DFT results

compound	space group	functional	single-crystal elastic constant C44 [GPa]	single-crystal elastic constant C55 [GPa]	single-crystal elastic constant C66 [GPa]
TbNi(SO4)(OH)3	P212121	r²SCAN+U and HSE06	37.0	29.2	50.1